Task: estimate the HSE06 on r²SCAN geometries result for an O atom (bonded to 3 Ga at 1.88 to 1.93 Å) in a-InGaO (In:Ga = 1:2) (non-defective cell, melt-quench realization 7) (remark: such values missed their lab check; a learned potential made the glass).
Answer: nuclear quadrupole coupling constant C_Q of ¹⁷O 6.56 MHz

Q: What does r2SCAN meta-GGA give for an O atom (bonded to 3 Ga; 3.54 Å from the defect) at an O vacancy (charge +2; the missing O was bonded to 3 Ga; nearest metals Ga at 1.8 Å, Ga at 1.9 Å, Ga at 3.3 Å, Ga at 3.5 Å and Ga at 3.6 Å) in a-InGaO (In:Ga = 1:5) (remark: such values missed their lab check; a learned potential made the glass; includes a lasting rearrangement of the glass)?
A: The nuclear quadrupole coupling constant C_Q of ¹⁷O is 5.01 MHz and the asymmetry parameter η of the electric field gradient tensor is 0.17.

Q: What does LAK on r²SCAN geometries give for an O atom (bonded to 1 In, 1 Ga and 2 Zn; 2.88 Å from the defect) at an O vacancy (charge +2; the missing O was bonded to 2 In and 2 Zn; nearest metals In at 2.3 Å, In at 2.6 Å, Zn at 2.7 Å, Zn at 3.0 Å and Zn at 3.1 Å) in amorphous In-Ga-Zn oxide (In:Ga:Zn = 2:1:3) (remark: such values missed their lab check; a learned potential made the glass)?
A: The nuclear quadrupole coupling constant C_Q of ¹⁷O is -2.46 MHz.